First-principles data

(112)-oriented As$_2$Ba$_2$OZn$_2$ surface [P$\bar{4}$m2] | RPBE | adsorption energy of C by RPBE: 4.19 eV
(001)-oriented ordered W$_2$Ge$_{0.5}$Si$_{2.5}$ surface [Pmma], slab: large | RPBE | adsorption energy of C by RPBE: 2.24 eV | adsorption energy of O by RPBE: -0.03 eV | adsorption energy of C less that of O by RPBE: 2.26 eV
(010)-oriented β-SiZr surface | RPBE | adsorption energy of C by RPBE: 2.24 eV
Ga2 Ni1 Rh1 Th1 [No. 129], (0 0 1) facet | RPBE | adsorption energy of C by RPBE: 2.71 eV
(100)-oriented GePd$_3$Sn$_2$ surface [P2$_1$/c] | RPBE | adsorption energy of C by RPBE: 4.15 eV | adsorption energy of CH3 by RPBE: 0.68 eV | adsorption energy of C less that of CH3 by RPBE: 3.47 eV
(112)-oriented ordered TaGa$_{2.5}$Al$_{0.5}$ surface [P$\bar{4}$m2] | RPBE | adsorption energy of C by RPBE: 2.01 eV
(111)-oriented GaGeNi surface [F$\bar{4}$3m], slab: large | RPBE | adsorption energy of C by RPBE: 3.57 eV | adsorption energy of CH3 by RPBE: 0.58 eV | adsorption energy of C less that of CH3 by RPBE: 2.99 eV
(101)-oriented GaPdTb surface [Pnma] | RPBE | adsorption energy of C by RPBE: 2.22 eV | adsorption energy of CH3 by RPBE: 0.65 eV | adsorption energy of C less that of CH3 by RPBE: 1.57 eV
(230)-oriented In$_3$La$_3$Pt$_2$Ru surface [Pnma] | RPBE | adsorption energy of C by RPBE: 2.47 eV
(100)-oriented LuNiSn$_2$ surface [Pnma] | RPBE | adsorption energy of C by RPBE: 2.40 eV | adsorption energy of CH3 by RPBE: 0.66 eV | adsorption energy of C less that of CH3 by RPBE: 1.74 eV
AsGeNi$_2$ [P$\bar{6}$m2], slab: large | RPBE | adsorption energy of C by RPBE: 3.40 eV | adsorption energy of CH3 by RPBE: 0.52 eV | adsorption energy of C less that of CH3 by RPBE: 2.88 eV
(0001)-oriented S$_{38}$Ta$_6$TiV$_{12}$W surface [P3] | RPBE (remark: relaxed again into space group P-3) | adsorption energy of C by RPBE: 3.64 eV
(001)-oriented Ac$_2$BaO$_4$ surface [Pnma] | RPBE | adsorption energy of C by RPBE: 4.64 eV
MnCoNiGe [F-43m], (110) surface, slab: large | RPBE | adsorption energy of C by RPBE: 1.86 eV | adsorption energy of O by RPBE: -0.21 eV | adsorption energy of C less that of O by RPBE: 2.07 eV
(100)-oriented BiRh$_2$Te$_3$ surface [P2$_1$/m] | RPBE | adsorption energy of C by RPBE: 4.63 eV | adsorption energy of CH3 by RPBE: 1.11 eV | adsorption energy of C less that of CH3 by RPBE: 3.51 eV
V3Ni10Zn [C2/m], (001) surface | RPBE | adsorption energy of C by RPBE: 1.76 eV | adsorption energy of OH by RPBE: -0.06 eV | adsorption energy of C less that of OH by RPBE: 1.82 eV
(012)-oriented GeNi$_2$Sb surface [Pmmn], slab: large | RPBE | adsorption energy of C by RPBE: 3.17 eV | adsorption energy of CH3 by RPBE: 0.67 eV | adsorption energy of C less that of CH3 by RPBE: 2.50 eV
(001)-oriented beta-Ge$_2$Mo surface [I4/mmm], slab: large | RPBE | adsorption energy of C by RPBE: 2.29 eV | adsorption energy of O by RPBE: 0.72 eV | adsorption energy of C less that of O by RPBE: 1.58 eV
(110)-oriented PbPd$_2$Sm surface [Fm$\bar{3}$m] | RPBE | adsorption energy of C by RPBE: 3.05 eV | adsorption energy of CH3 by RPBE: 0.95 eV | adsorption energy of C less that of CH3 by RPBE: 2.10 eV
NiZnSb [P4/nmm], (001) surface | RPBE | adsorption energy of C by RPBE: 3.85 eV | adsorption energy of CH3 by RPBE: 0.96 eV | adsorption energy of C less that of CH3 by RPBE: 2.89 eV
Nb2PtSe6 [P-3m1], (0001) surface | RPBE | adsorption energy of C by RPBE: 3.38 eV | adsorption energy of CH3 by RPBE: 1.07 eV | adsorption energy of C less that of CH3 by RPBE: 2.31 eV
ordered InAs$_{0.5}$P$_{0.5}$ [I$\bar{4}$2d] | RPBE | adsorption energy of C by RPBE: 4.02 eV
(001)-oriented B$_2$LuRh$_2$ surface [I4/mmm] | RPBE | adsorption energy of C by RPBE: 2.55 eV
(10$\bar{1}$0)-oriented NiPtSn$_2$ surface [P$\bar{3}$m1] | RPBE | adsorption energy of C by RPBE: 3.74 eV | adsorption energy of CH3 by RPBE: 0.72 eV | adsorption energy of C less that of CH3 by RPBE: 3.02 eV